DFT results

hydroxylated α-cristobalite SiO2(101) (single silanols, 4.9 OH/nm²), band of the O-H stretch of weakly hydrogen-bonded OH bonded to Si (one mode per cell) at the reacting site after the step Si-O-H* + HfCl4 → Si-O-HfCl3* + HCl (earlier: SiCl4 binds at O-H and loses Cl as HCl, then H2O replaces the grafted group's Cl with OH, releasing HCl (three times)), 1.6 nm² cell by rev-vdW-DF2 (remark: not checked against measurements; the product may have lower forms) → integrated IR absorption intensity per cell, polarised along the surface normal 50 km/mol
amorphous InGaZnO4 surface with 6.9 OH groups per nm², band of the bend of OH bonded to Al and Zn (the lower in wavenumber of 2 such; one mode per cell) at the reacting site after the step O-AlCl2* + H2O → O-AlCl(OH)* + HCl (earlier: AlCl3 monomer binds at O-H and loses Cl as HCl), 1.2 nm² cell by r2SCAN+rVV10 (remark: not checked against measurements; one small patch, and a learned potential made the glass; noisy force constants; the product may have lower forms) → integrated IR absorption intensity per cell, polarised along the surface normal 0.8 km/mol
otherwise hydrogen-terminated Si(110) surface, band of the bend of SiH bonded to three Si (4 modes per cell) beside the reacting site before the step SiH2Cl2(g) → SiH2Cl* + Cl* (at two bonded surface atoms (bare Ge and bare Ge)), 1.3 nm² cell by rev-vdW-DF2 (remark: not checked against measurements) → integrated IR absorption intensity per cell, polarised along the surface normal 1.6 km/mol
Si3N4 (amorphous, surface NH2: 4.3 nm⁻², surface NH: 4.3 nm⁻²), band of the bend of NH bonded to Hf and Si (mixed with the Si-N stretch of NH bonded to Hf and Si; Hf-N stretch of NH bonded to Hf and Si; one mode per cell) at the reacting site after the step N-H* + HfCl4 → N-HfCl3* + HCl, 1.2 nm² cell by r2SCAN+rVV10 (remark: not checked against measurements; one small patch, and a learned potential made the glass; the product may have lower forms) → integrated IR absorption intensity per cell, polarised along the surface normal 180 km/mol
uncovered (110) face of molybdenum, band of the rock of CH3 bonded to Al and Mo (the lower in wavenumber of 2 such; one mode per cell) at the reacting site after the step AlHMe2 → AlMe2* + H*, 1.1 nm² cell by DFT-PBEsol (remark: not checked against measurements; the product may have lower forms) → integrated IR absorption intensity per cell, polarised along the surface normal 0.0 km/mol
hydroxylated α-Al2O3(0001), with 15.3 bridging OH per nm², band of the symmetric C-H stretch of CH3 bonded to C (one mode per cell) at the reacting site after the step O-H* + Si(nPr)Cl3 → O-Si(nPr)Cl2* + HCl, 1.4 nm² cell by DFT-PBEsol (remark: not checked against measurements; the product may have lower forms) → integrated IR absorption intensity per cell, polarised along the surface normal 1.5 km/mol